Computed values

Calculations on Sn at an Ta site in a-Ta50C25N25 (mean across local environments, one per site) with DFT-r2SCAN (remark: a learned potential made the glass) yield a net atomic charge of Sn from Bader analysis of 0.57 e, a volume of the Bader basin of Sn of 17.5 Å³, a local magnetic moment of Sn of 0.0 Bohr magnetons and a nearest-neighbor distance of Sn of 2.27 Å. With r²SCAN+rVV10, we obtain for Y-doped m-ZrO2 (P21/c), 6.25 cat% Y, with 1.56% compensating O vacancies (in-plane cell vectors of the polar phase's (001) plane scaled by -1% biaxial strain, own orientation of lowest energy, one special quasi-random Zr30Y2O63 cell) a ρ of 5.848 g/cm³ and an effective polar-mode frequency of 357 cm-1. With DFT-r2SCAN, we obtain for an O atom (bonded to 1 In and 2 Ga; 2.46 Å from the defect) at an O vacancy holding one H (charge -1; as H on metal; the missing O was bonded to 2 In and 1 Ga; nearest metals Zn at 1.5 Å, In at 1.9 Å, Zn at 2.1 Å, Zn at 2.6 Å and Ga at 3.0 Å) in a-InGaZnO4 obtained at a quenching rate of 270 K ps⁻¹ (remark: not checked against measurements; a learned potential made the glass; metals trap two of the electrons, and in HSE06 such forms are almost never as stable as charge +1; includes a lasting rearrangement of the glass; without the cell's charged background, about 0.2 eV higher per unit of positive charge; with the core hole its sign may differ) an initial-state O 1s core-level shift (CLS) from the mean O binding energy in the defect-free film of -0.11 eV and a change in the atom's initial-state O 1s binding energy on introducing the defect of -0.04 eV. With DFT-PBEsol, we obtain for the Y vacancy on CrB-structured YSi(110) with Si termination (unreconstructed surface, lowest-energy termination) (remark: the same calculation in r2SCAN missed its lab check on pure metals' adatoms; its lowest form is 2 × Si vacancy plus Y vacancy plus 2 × Si adatom; a lower path may exist; a lower form of the defect may exist; uses lower magnetic states in which it wasn't relaxed; this ideal face wouldn't be stable in equilibrium) a barrier height for migration along the [001] direction of 2.11 eV, an activation energy for diffusion along [001] (formation + migration), stoichiometric crystal at 300 °C of 3.65 eV, a barrier height for diffusion in the [001] direction (lowest metastable state on the path taken as zero) of 1.27 eV, an Em (⊥ [001]) of 4.18 eV, a diffusion activation energy normal to [001], including the defect formation energy, for the stoichiometric crystal at 300 °C of 5.73 eV and an energy of the saddle point for diffusion perpendicular to [001] with respect to the unreconstructed defect of 3.34 eV. Calculations on an In atom (bonded to 6 O; 3.66 Å from the defect) at an O vacancy (charge 0; the missing O was bonded to 3 In; nearest metals In at 1.9 Å, In at 2.4 Å, In at 3.1 Å, In at 3.7 Å and In at 3.8 Å) in In2O3 (amorphous) with DFT-r2SCAN (remark: not checked against measurements; a learned potential made the glass; the structure isn't a minimum in HSE06; it may ionize in a larger cell; includes a lasting rearrangement of the glass; with the core hole its sign may differ) yield an initial-state In 1s core-level shift (CLS) from the mean In binding energy in the defect-free film of 0.06 eV and a change in the atom's initial-state In 1s binding energy on introducing the defect of -0.10 eV. With r²SCAN+rVV10, we obtain for a surface Al atom (bonded to 6 Ru and 3 Al, and to Ta of the adsorbate; 0.1 Å below the adsorbate-free surface's top heavy atom) beside reacted Ta(NMe2)5 (split into C8H24N4Ta (on Al and Ru), C2H5N (on Al and Ru) and H (on Ru)) on clean (110)-oriented RuAl surface (θ = 1.00 nm⁻²) (remark: other products may be lower) a shortest Al–Ru bond of 2.50 Å, a longest Al–Ru bond of 2.62 Å, a lower end of the Al–Al bond-length range of 2.84 Å, a length of the longest aluminum–aluminum bond of 2.94 Å and a length of the Al-Ta bond to the adsorbed species of 3.09 Å. With RPBE, we obtain for the Vac_Co–Mn_Co center in α-Co (most stable configuration on the diffusion path) a m_loc (solute) of -3.1 Bohr magnetons and a ΔM_tot (defective minus pristine cell) of -7.4 Bohr magnetons. With r²SCAN-D4//PBE0-D3(BJ), we obtain for the gas-phase reaction SbH2Et → SbH + C2H6 (remark: not checked against measurements) a ΔrH(298 K) of 59.7 kJ mol⁻¹. Calculations on the insertion reaction TaI5 + SiF2 → Ta(SiF2I)I4 in the gas phase with PBE0-D3(BJ)//ωB97X-D3(BJ) (remark: the same calculation in ωB97M-V missed its lab check on transition metals' reaction enthalpies; the bond is only partly broken in the product) yield a reaction enthalpy ΔHr (298 K) of -136.4 kJ mol⁻¹. Calculations on the reaction Ta((CH3)3CN)* → Ta* + (CH3)3CN* on N-terminated ε-TaN(10-11) with rev-vdW-DF2 (remark: this method puts whole depositions too far uphill) yield a reaction energy E_rxn, non-interacting separate adsorbates of 0.24 eV. With transition-state theory with Eckart tunneling on CCSD(T)//ωB97X-D3(BJ), we obtain for the vapor-phase conversion of MoOF4 and SiH2Cl2 into MoOClF3 and SiH2ClF by exchange of ligands (remark: not checked against measurements; its basis overbinds saddles with such heavy atoms, so the barrier is probably too low) a log10(k∞/cm³ molecule⁻¹ s⁻¹) at 100 °C of -21.4, a log10(k∞/cm³ molecule⁻¹ s⁻¹) at 200 °C of -19.9, a log10(k∞/cm³ molecule⁻¹ s⁻¹) at 300 °C of -18.9 and a log10(k∞/cm³ molecule⁻¹ s⁻¹) at 400 °C of -18.2. Calculations on the reaction cyclo[C(CH3)CH2CH2CHCH]* → MeCpH* + H* on Ir(111) (MeCpH: 1-methylcyclopentadiene) with rev-vdW-DF2 yield a carbon-hydrogen distance in the activated complex (bond being broken) of 1.46 Å, a magnitude of the imaginary vibrational wavenumber at the saddle point, slab kept rigid of 696 cm-1, a net adsorbate charge at the transition state from Bader analysis of 0.00 e and a ΔZPE‡ (forward) of -0.12 eV. With PBE0-D3(BJ)//ωB97X-D3(BJ), we obtain for the gas-phase dissociative electron attachment e⁻ + iPr → CMe2⁻ + H (parent molecule: isopropyl radical) (remark: not checked against measurements) a thermodynamic energy threshold E_thr at 0 K of 4.12 eV. Calculations on the reaction [C4H11O3Si]* + Ru(tmm)(CO)3 → [C4H11O3Si]Ru(tmm)(CO)2* + CO (Ru(tmm)(CO)3 = tricarbonyl(trimethylenemethane)ruthenium) at a full inhibitor layer of butyltrihydroxysilane (bound by Si(nBu)(OH)3 → SiC4H11O3* + ½ H2; 5.6 per nm²), less one molecule per cell, on bare TiN(100) (1.78 nm² cell, gas at 10 Pa) with transition-state theory on rev-vdW-DF2//r²SCAN+rVV10 (remark: not checked against measurements; from a constrained structure, not a true saddle; with estimated vibrations) yield an activation energy for reaction out of the adsorbed state from the Arrhenius equation at 250 °C of 4.29 eV, a decadic logarithm of the rate coefficient in s⁻¹ for reaction out of the adsorbed state at 250 °C of -30.0 and a log10 of the fraction of impinging molecules that react at 250 °C of -43.4. With PBEsol ΔSCF on r²SCAN+rVV10 geometries, we obtain for a Cl atom (in Cl2MoO2; bonded to Mo; accepting an H bond from O; one of 2 alike) of reacted MoO2Cl2 (inserted into a surface Si-Si bond) on Si(100)-(2×1), with one OH and one H on each dimer, and every OH on the same side of the row (coverage 0.85 per nm²) (remark: not checked against measurements; other products may be lower; less sure, as electrons probably drifted into a level that the hole pulls down) a ΔBE(Cl 2p3/2) vs. Cl bonded to Mo in MoO2Cl2(g) of -3.69 eV. Calculations on B at the Σ11 (113)[1-10] symmetric tilt grain boundary in fcc Rh (interstitial, 2.78 solute atoms per nm²) with DFT-r2SCAN yield a shortest boron-rhodium distance of 2.08 Å, a Bader charge of the B solute of 0.21 e and an additional expansion perpendicular to the boundary plane vs. the clean boundary of 0.11 Å. Calculations on the etch step (*N)3SiF + HF(g) → (*N)2SiF2 + *NH (HF breaking the Si-N back bond) on amorphous Si3N4 functionalized with NH2 (4.3/nm²) and NH (4.3/nm²) (attack on the 1.75 Å bond of the Si with pre-reaction bonds to F (1.61 Å) and N (1.74, 1.74, 1.75 Å), in a cell of 1.16 nm²) with r²SCAN+rVV10 (remark: one patch of a glass that a learned potential made; one site of one small amorphous model; the surface is metastable, as it has a lower form) yield a zero-point energy term ΔZPE in the reaction barrier from the adsorbed state of -0.04 eV, a zero-point correction to the barrier measured from the separated reactants of 0.03 eV and a zero-point energy correction to the adsorption energy prior to reaction of 0.07 eV. Calculations on MoSi2 (I4/mmm) (C11b-type, under constant hydrostatic compression of 4 GPa) with DFT-r2SCAN yield a lattice parameter a of 3.182 Å and a c-axis length of 7.778 Å. In the lab, MoSi2 (tetragonal, I4/mmm) at ambient pressure shows a = 3.206, c = 7.877 Å. Calculations on the etch step (*O)3Si(CF3) + HF(g) → (*O)2SiF(CF3) + *OH (HF breaking the Si-O back bond) on (101) surface of α-cristobalite SiO2 with a single-silanol density of 4.9 nm⁻² (1.63 nm² supercell) with r²SCAN+rVV10 yield a zero-point energy term ΔZPE in the reaction barrier from the adsorbed state of -0.08 eV, a zero-point correction to the barrier measured from the separated reactants of 0.00 eV, a zero-point energy correction to the adsorption energy prior to reaction of 0.08 eV and a zero-point energy correction to the reaction energy relative to the separated reactants of 0.08 eV. Calculations on the Si_Ge–N_Ge center in diamond-cubic Ge (Fd-3m) (at the measured lattice, charge 0, Cs symmetry, local vibrational mode: the 2nd highest of 5) with DFT-r2SCAN yield a harm. freq. of 491 cm-1, a harmonic mode frequency ω (64-site supercell, Brillouin zone sampled at one point) of 475 cm-1, a localised-mode wavenumber in the harmonic approximation for ¹⁵N rather than ¹⁴N on the defect's N site of 477 cm-1 and a harmonic LVM frequency ω with ³⁰Si instead of ²⁸Si as the defect Si atom of 489 cm-1. With ωB97X-D3(BJ), we obtain for an intermediate of the gas-phase reaction HfCpCl3 + Si(NH2)4 → Hf(NH2)Cl3 + Si(NH2)3(cyclo[CHCHCHCHCH]) (singlet, with both the old and the new bonds; second reactant: a molecular model of an amino group; surface modeled: silicon nitride) a Hf-C internuclear distance for the bond broken in going from reactants to products of 2.90 Å, a Mayer bond order of the Hf–C bond broken in the reaction of 0.41, a Si-N internuclear distance for the bond broken in going from reactants to products of 2.00 Å, a Mayer bond order of the Si–N bond broken in the reaction of 0.69, a Hf–N distance (bond formed in the reaction) of 2.20 Å and a Mayer bond order of the Hf–N bond formed in the reaction of 0.71. With ωB97X-D3(BJ), we obtain for gaseous HfH3 (name: hafnium trihydride) an ω_harm (mode 1 of 6, numbered by increasing wavenumber) of 156 cm-1, an ω_harm (mode 2 of 6, numbered by increasing wavenumber) of 640 cm-1, an ω_harm (mode 3 of 6, numbered by increasing wavenumber) of 640 cm-1, an ω_harm (mode 4 of 6, numbered by increasing wavenumber) of 1613 cm-1, an ω_harm (mode 5 of 6, numbered by increasing wavenumber) of 1613 cm-1 and an ω_harm (mode 6 of 6, numbered by increasing wavenumber) of 1679 cm-1. Calculations on the aqueous oxidation of the Si-H bond of SiHF2-H by HO2⁻ (3 further explicit waters, etchant at 1 mol/L, multistep oxidation) with r²SCAN-D4/SMD//B3LYP-D4 (remark: this method missed its lab check; the change with temperature is unreliable) yield a log10 of the pseudo-first-order Eyring rate constant per bond in s⁻¹ at 80 °C and 1 mol/L etchant of 1.4. With ωB97M-V//ωB97X-D3(BJ), we obtain for gaseous CoI(CO) (name: carbonyliodocobalt) (remark: not checked against measurements; a ground state's spin is unsure) an AIE of 8.45 eV. Calculations on O-deficient, N-doped tetragonal HfO2 (P42/nmc) with 3.12% N on anion sites and 1.56% compensating vacancies on O sites (lattice-matched to the (111) plane of the polar phase at -2% biaxial strain, in its own lowest-energy orientation, Hf32O61N2 supercell) with DFT-PBEsol (remark: not checked against measurements; the tetragonal cell is distorted, and is tetragonal only on average) yield a direction-averaged optical permittivity of 5.19. Calculations on the gas-phase dissociation Mo(MeCp)2 → Mo(MeCp) + MeCp with B2GP-PLYP-D3(BJ)//ωB97X-D3(BJ) (remark: not checked against measurements) yield a D_0 of 5.78 eV. Calculations on the gas-phase protolysis Ir(MeCp)(chd) + HCl → Ir(chd)Cl + MeCpH (MeCpH: 1-methylcyclopentadiene, chd: 1,3-cyclohexadiene) with PW6B95-D3(BJ)//ωB97X-D3(BJ) (remark: the same calculation in ωB97M-V missed its lab check on activation energies) yield a singlet TS enthalpy relative to isolated reactants (T = 298 K) of 109.2 kJ mol⁻¹. With ωB97X-D3(BJ), we obtain for the vapor-phase conversion of Si(CH3)4 and Zn(C2H5)2 into Si(CH2CH3)(CH3)3 and Zn(C2H5)(CH3) by exchange of ligands a ΔS_rxn at 298 K and 1 bar of 23.3 J/(mol K) and a reaction zero-point energy change ΔE_ZPE of -0.6 kJ mol⁻¹. Calculations on CHCHC(O)CCHC* + O* → CCHC(O)CCHC* + OH* on Mo(110) with RPBE//rev-vdW-DF2 (remark: not checked against measurements) yield a reaction energy E_rxn, non-interacting separate adsorbates of 0.78 eV. With rev-vdW-DF2, we obtain for CHCHCHC adsorbed on Ru(0001) precovered with 3.9 N per nm² (1.02 nm² cell) (remark: the layer rearranges into a higher form than its reference, and a lower one may exist; the search may have missed a lower arrangement of the layer) a net QTAIM charge on the adsorbate of -0.73 e, a change in work function due to adsorption of -0.53 eV and a highest-frequency harmonic mode of the adsorbate of 3073 cm-1. Calculations on a Si•(O₂Si) dangling bond near the Si(001)/SiO2 boundary in interface model 2 (0.9 Å into the amorphous SiO2 from interface 1, total charge 0, reaction: Si-H → bare Si + H in a nearby bond) with HSE06 + transition-state theory with a kT/h prefactor (remark: one path at one site in one model; more than one step, with one saddle converged; this method missed its lab check) yield a log10 of the ZPE-corrected forward rate constant in s⁻¹ at 125 °C of -24.7, a log10 of the ZPE-corrected forward rate constant in s⁻¹ at 400 °C of -9.1, a log10 of the ZPE-corrected reverse rate constant in s⁻¹ at 125 °C of 8.8 and a log10 of the ZPE-corrected reverse rate constant in s⁻¹ at 400 °C of 10.7. Calculations on vacancy-mediated Sn diffusion in WSi2 (I4/mmm) (Si-site substitutional–vacancy pair, vacancy also on the Si site) with RPBE on r²SCAN geometries (remark: not checked against measurements; activation energies built on it missed their lab check) yield an activation energy for migration within the (001) plane of 0.83 eV, an upper bound on the barrier to 3D long-range migration, Em of 1.62 eV and an E_saddle,max (solute hops) − E_min (solute–vacancy pair) of 0.52 eV.